Within r²SCAN+rVV10, Tl2MnSb2S6 in C2/m is found to have a states at the Fermi level of 0.40 per eV per atom.